Simulation summary

According to r²SCAN+rVV10, the reaction N-H* + AlH3(NEtMe2) → N-AlH2(NEtMe2)* + H2 (first ligand exchange) on (0001) face of β-Si₃N₄ bearing 6.0 NH₂ and 6.0 NH per 100 Å² (cell area 1.50 nm²) has a H–H separation in the transition state (bond formed in the reaction) of 1.30 angstrom, a TS bond length of the new Al-N bond of 1.91 angstrom, a saddle-point distance R(N···H) of the bond broken in the reaction of 1.13 angstrom, a saddle-point distance R(Al···H) of the bond broken in the reaction of 2.44 angstrom and a lower bound on the magnitude of the TS imaginary frequency of 389 1/cm.

According to r²SCAN+rVV10, the reaction H* + H* → H2(g) (recombinative desorption) at two top atoms that face each other across a trough (In-H and Sb-H) on otherwise unpassivated InSb(110) surface (1.80 nm² supercell) has a d(H–H) at the TS (bond formed) of 1.40 angstrom, a transition-state interatomic distance of the In–H bond broken in the reaction of 1.89 angstrom, a transition-state interatomic distance of the Sb–H bond broken in the reaction of 1.85 angstrom and a lower bound on ν_imag at the transition state of 958 1/cm.